Computed values

r2SCAN+rVV10 run on CrSn3Se6 in R3, #146, (10-11) face, terminated by Sn over Se finished: work function = 4.88 eV
r2SCAN meta-GGA run on Ti2VAl3 in Cmmm, #65, (1 1 0) face, terminated by half a plane of V over Al finished: work function = 3.88 eV
r2SCAN meta-GGA run on LaPtZn3 in Cmcm, #63, (1 1 0) face, terminated by Zn over La finished: work function = 3.49 eV
r2SCAN meta-GGA run on SnGe3 in P-4m2, #115, (0 0 1) face, terminated by Ge over Ge and Ge finished: work function = 4.62 eV
r2SCAN meta-GGA run on HfNiGa in P-62m, #189, (11-20) face, terminated by 2 Ga over 3 Ni finished: work function = 4.56 eV
r2SCAN meta-GGA run on La5Ni2Al3 in Cmcm, #63, (1 0 0) face, terminated by La over Al finished: work function = 2.46 eV
r2SCAN meta-GGA run on NbNiAs in Pnma, #62, (2 1 0) face, terminated by As over Nb finished: work function = 4.41 eV
r2SCAN meta-GGA run on L12 MgAg3 in Pm-3m, #221, (1 1 1) face, terminated by MgAg3 over MgAg3 finished: work function = 4.29 eV
r2SCAN meta-GGA run on MgCo2B2 in I4/mmm, #139, (1 0 3) face, terminated by Co over B finished: work function = 4.65 eV
r2SCAN meta-GGA run on YRh4B4 in P42/nmc, (100) surface, ending in half a plane of Rh over B finished: work function = 4.30 eV
r2SCAN meta-GGA run on Sc2Pt4GaAl in P-3m1, #164, (10-11) face, terminated by Al over Sc finished: work function = 3.60 eV
r2SCAN meta-GGA run on La2RhN3 in Immm, #71, (0 0 1) face, terminated by half a plane of RhN over La finished: work function = 4.45 eV
r2SCAN meta-GGA run on YFeNi4 in Cmmm, #65, (1 1 0) face, terminated by YNi over Ni finished: work function = 3.40 eV
r2SCAN meta-GGA run on CaPt2Al2 in I4/mmm, #139, (1 0 1) face, terminated by Al over Pt finished: work function = 4.40 eV
r2SCAN meta-GGA run on Sc3RuC4 in C2/m, #12, (2 0 -1) face, terminated by half a plane of Sc over 2 C, Sc and Ru finished: work function = 3.70 eV
r2SCAN meta-GGA run on Ag2ZnF5 in Cc, #9, (1 0 0) face, terminated by half a plane of F over Ag finished: work function = 7.29 eV